First-principles data

formula  space group  functional  volume [Å3/atom]
CsRb2GeF7  P4/mbm  r²SCAN  17.9
Hf2NiAs2  P63/mmc  r²SCAN  17.0
Tl2MnTeO6  P-31c  r2SCAN+U+rVV10  16.2
CdBe2Se3  Fdd2  r²SCAN  20.5